DFT results

- Sr2H3I [P-3m1]: r2SCAN+rVV10 formation energy from the elements -1.0 eV atom⁻¹
- Li5Sr3Cd2 [#127]: r2SCAN+rVV10 formation energy from the elements -0.1 eV atom⁻¹
- La2CoIrO6 [P21/c]: HSE06 hybrid DFT formation energy from the elements -2.4 eV atom⁻¹
- BaZn(BO3)F [#174]: HSE06 hybrid DFT formation energy from the elements -2.7 eV atom⁻¹
- Ni8Ir2Ge [C2/m]: r2SCAN meta-GGA formation energy from the elements -0.1 eV atom⁻¹
- Pb6GeO8 [#216]: r2SCAN+rVV10 formation energy from the elements -1.4 eV atom⁻¹
- V3AsN [Cmcm]: r2SCANh formation energy from the elements -0.9 eV atom⁻¹
- NaSrHfSbO6 [#216]: HSE06 hybrid DFT formation energy from the elements -2.5 eV atom⁻¹